[r2SCAN+rVV10] ordered Ga₀.₅Al₀.₅Sb (P-4m2, No. 115): in-plane (ab) hole effective mass = 0.33 m_e, effective hole mass along the crystallographic c axis = 0.33 m_e